Simulation summary

Formula	Space group	System	Method	Remark	Result
TlBe2(BO3)F2	R32, No. 155	-	r²SCAN	signs depend on the cell's orientation	Pockels coefficient (r11) -0.54 pm/V; Pockels coefficient (r41) 0.13 pm/V
LaTiTaO6	C2, No. 5	-	r²SCAN	signs depend on the cell's orientation	piezoelectric stress coefficient (e34) -0.04 C/m²; piezoelectric stress coefficient (e36) 0.08 C/m²
CoFe2(PO4)3	R-3c	-	r2SCAN+U	without LO-TO splitting	highest zone-center phonon frequency 1193 cm⁻¹
beta-K2Hg3Ge2S8	-	n-type carriers	HSE06 + spin-orbit coupling	-	highest power factor over relaxation time (300 K) 2.8 ×10¹⁰ W/(m K² s); highest power factor over relaxation time (600 K) 7.5 ×10¹⁰ W/(m K² s); highest power factor over relaxation time (900 K) 13 ×10¹⁰ W/(m K² s)
Mg2VWO6	P1, No. 1	-	r2SCAN+U and HSE06	signs depend on the cell's orientation	piezoelectric stress coefficient (e21) 0.20 C/m²; piezoelectric stress coefficient (e22) -0.42 C/m²; piezoelectric stress coefficient (e23) -0.21 C/m²; piezoelectric stress coefficient (e24) -0.34 C/m²; piezoelectric stress coefficient (e25) -0.11 C/m²; piezoelectric stress coefficient (e26) 0.08 C/m²
W2N3	P63/mmc	-	r2SCAN+rVV10	-	volume 11 Å³ per atom
CuZnGaSe3	Cm	-	r²SCAN	-	largest shear thickness coupling k2 0.1 %; largest clamped film e31f 0.08 C/m²; largest harvesting figure 0.1 GPa
vysotskite (PdS)	-	S 2p, reference: 2H-TaS2, in space group 194	r²SCAN	-	binding energy from the valence band top 161.32 eV; binding energy shift 0.51 eV; initial state part of the shift 0.69 eV; screening part of the shift -0.18 eV
LaCr4Se8	R-3m	at 600 K	r²SCAN	metallic, and in good metals electrons carry most of the heat; the lattice part leaves out scattering by electrons, so may be too high	lattice thermal conductivity 1.3 W/(m K); isotopically pure lattice thermal conductivity 1.3 W/(m K); lattice thermal conductivity in 100 nm grains 1.1 W/(m K); lattice thermal diffusivity 0.79 mm²/s; isochoric heat capacity 1.67 MJ/(m³ K); heat capacity weighted anharmonic linewidth percent of frequency 3.1
BaZnF4	Cmc21	-	r²SCAN	signs depend on the cell's orientation	Pockels coefficient (r42) 1.31 pm/V; Pockels coefficient (r33) -1.20 pm/V; Pockels coefficient (r13) -0.66 pm/V; Pockels coefficient (r23) 0.52 pm/V; Pockels coefficient (r51) 0.12 pm/V
CaMnB2O5	P2_1/c, No. 14	-	r2SCAN+U and HSE06	-	strongest infrared line 1159 cm-1; strongest infrared line's intensity 1792 km/mol; total infrared intensity 6921 km/mol; highest polar longitudinal frequency 1464 cm-1
Cs3In2Cl9	R-3c, No. 167	-	r2SCAN+rVV10	-	mean on site force constant (Cs) 25 N/m; mean on site force constant (In) 172 N/m; mean on site force constant (Cl) 65 N/m
Mn2Pt2O7	Fd-3m, No. 227	600 K	r2SCAN+U	-	cubic forces at classical thermal displacements percent of harmonic 17; four phonon percent of heat carrying phonons scattering 11; tunnelling percent of conductivity 17
Cu5Si	P-62m, No. 189	-	r²SCAN	-	resistivity at 300 K 7 μΩ cm
CsGdMo2O8	P2/c, No. 13	-	r²SCAN	-	mean phonon frequency (Cs) 53 cm-1; mean phonon frequency (Gd) 128 cm-1; mean phonon frequency (Mo) 284 cm-1; mean phonon frequency (O) 434 cm-1
ordered InSb0.25As0.75	P-43m, No. 215	600 K	r2SCAN+rVV10	-	cubic forces at classical thermal displacements percent of harmonic 26; four phonon percent of heat carrying phonons scattering 31; tunnelling percent of conductivity 3
KSmSe2	R-3m, No. 166	-	r2SCAN+rVV10	-	rms displacement along one axis at 298 K (K) 0.126 Å; rms displacement along one axis at 298 K (Sm) 0.093 Å; rms displacement along one axis at 298 K (Se) 0.097 Å
CuIn4SnS8	R3m	at 300 K	r²SCAN	-	frequency below which heat is carried in 100 nm grains (50%) 40 cm-1; frequency below which heat is carried in 100 nm grains (90%) 129 cm-1
Mn5CrO12	C2/m	at 600 K	r2SCAN+U+rVV10	-	frequency below which heat is carried (50%) 153 cm-1; frequency below which heat is carried (90%) 331 cm-1
ordered Hg0.25Cd0.75Te	I-42m, No. 121	-	HSE06 + spin-orbit coupling	-	undoped carriers of each sign (600 K) 1.9e+15 per cm³; undoped carriers of each sign (900 K) 6.4e+16 per cm³
InSn2Br5	I4/mcm, No. 140	-	HSE	-	electronic permittivity 5.76; refractive index 2.40; birefringence 0.186; reflectance below the gap 0.170; electronic polarisability 35.7 Å³ per formula unit
monoclinic LaNbO4	-	n-type carriers	r2SCAN + spin-orbit coupling	-	highest power factor over relaxation time (300 K) 17 ×10¹⁰ W/(m K² s); highest power factor over relaxation time (600 K) 33 ×10¹⁰ W/(m K² s); highest power factor over relaxation time (900 K) 37 ×10¹⁰ W/(m K² s)
calcium ferrite-type CaAl2O4	Pnma, No. 62	n-type carriers	r2SCAN + spin-orbit coupling	-	Seebeck coefficient at 900 K (doping 1e+18 per cm³) -657 μV/K; Seebeck coefficient at 900 K (doping 1e+19 per cm³) -459 μV/K; Seebeck coefficient at 900 K (doping 1e+20 per cm³) -266 μV/K; Seebeck coefficient at 900 K (doping 1e+21 per cm³) -108 μV/K
Sn2P2Se6	P2_1/c, No. 14	n-type carriers	HSE06 + spin-orbit coupling	-	Seebeck coefficient at 300 K (doping 1e+18 per cm³) -523 μV/K; Seebeck coefficient at 300 K (doping 1e+19 per cm³) -325 μV/K; Seebeck coefficient at 300 K (doping 1e+20 per cm³) -131 μV/K; Seebeck coefficient at 300 K (doping 1e+21 per cm³) -24 μV/K